DFT results

Y2AgCd in P4/mmm, +3.6% biaxial strain in the (001) plane by MS2 → DOS near E$_F$ (about ±0.2 eV) 0.796 states/eV per atom, ⟨v$_F$⟩ 3.796 10⁵ m/s
rhombohedral TaS$_2$ in R-3m, ε_[11-20] = -2%, uniaxial by DFT (LDA) → theoretical energy gap 0.00 eV
monoclinic Hf$_2$ZrTiO$_8$ in C2/m, +1.5% biaxial strain parallel to (001) by DFT-PBEsol → theoretical direct band gap 2.452 eV
tetragonal Cs$_2$KSnOF$_5$ in I4mm by DFT-PBEsol → cell volume per atom 19.4 Å³ per atom
rhombohedral AgI$_3$ in R-3m by AM05 (remark: doubtful: the gap is so narrow that the bands may be crossed or inverted) → theoretical direct band gap 0.023 eV
LaAg5Se4 in C2/m, +1.6% biaxial strain in the (100) plane by SG4 → E(ε) − E(0) 1.826 meV per atom, average of the two in-plane principal stresses (tension taken as positive) 0.778 GPa
Ta2W2Co in I4/mmm by DFT-HSE06 (remark: not the ground state; without LO-TO splitting) → ω$_{max}$(Γ) 217 cm^-1
monoclinic VCrP$_8$ in C2 by DFT-PBEsol → DOS near E$_F$ (about ±0.2 eV) 0.318 states/eV per atom
trigonal PbBPO$_5$ in P3$_2$21 by HSE06+BSE → median ħω of optical transitions 8.617 eV
monoclinic BiAs$_2$InSe$_2$Te$_4$ in Pm, +3% biaxial strain in (001), no Poisson relaxation by r2SCAN+rVV10 → mean nearest-neighbor separation 2.789 Å, d$_{min}$(Bi–first shell) 2.982 Å, maximum first-shell Bi–neighbour separation r$_{max}$ 3.296 Å
tetragonal YPd$_5$Te in P4/mmm by MACE-MPA-0 (machine-learned potential) → bulk modulus 115 GPa
tetragonal MgGa$_2$Te$_4$ in I422, at a pressure of 6 GPa by r2SCAN+D3(BJ) → DOS near E$_F$ (about ±0.2 eV) 0.060 states/eV per atom
Ba$_2$GdSbO$_6$ double perovskite by SevenNet-l3i5 (machine-learned potential) → E$_{form}$ -2.65 eV atom⁻¹
orthorhombic NaCd$_2$InS$_4$ in Pmm2 by DFT-HSE06 (remark: doubtful: it includes the strain energy of another functional's geometry) → energy per atom referenced to the I-42m atomic arrangement 54.00 meV per atom
monoclinic Rh$_2$Co in Cm, ferromagnetic alignment by DFT (LDA) → magnetic moment 0.72 μ_B/atom
AgFe2SbTe4 in Ama2 by r2SCAN+rVV10 (remark: not the ground state; doubtful: it includes the strain energy of another functional's geometry) → energy per atom referenced to the I-42m atomic arrangement -9.289 meV per atom
rhombohedral Zn$_3$Hg$_2$SeTe$_4$ in R3m by DFT-r2SCAN → cell volume per atom 30.1 Å³ per atom
monoclinic BaSrIn$_4$O$_8$ in Pm, at a pressure of 8 GPa by SevenNet-l3i5 (machine-learned potential) → cell volume per atom 14.8 Å³ per atom
NpOSe in P4/nmm, +0.8% uniaxial strain along [100] by DFT-HSE06 (remark: doubtful: the cells may be in different spin or electronic states, so their differences needn't come from the stated change) → magnetic moment 1.00 μ_B/atom
monoclinic RbTaCl$_6$ in C2/m by DFT-r2SCAN → ⟨d⟩ from the Ta site to its 6 NNs 2.358 Å
trigonal Na$_2$MoF$_6$ in P-31m, +1.5% biaxial strain in (10-10), no Poisson relaxation by DFT (LDA) → magnetic moment 0.22 μ_B/atom
tetragonal PbSn$_2$Zn$_2$Te$_5$ in I4mm by DFT-PBEsol → E$_{form}$ -0.19 eV atom⁻¹
tetragonal UFe4Si4 in I4/m, (001) in-plane biaxial strain of +3.6% by PBEsol+SOC (remark: not the ground state) → DOS near E$_F$ (about ±0.2 eV) 1.199 states/eV per atom, maximum atom-resolved spin moment 1.793 μ_B, max. abs. orbital moment on a single atom 2.067 μ_B
trigonal TiMoTaSe$_6$ in P3m1 by DFT-r2SCAN → DOS near E$_F$ (about ±0.2 eV) 0.447 states/eV per atom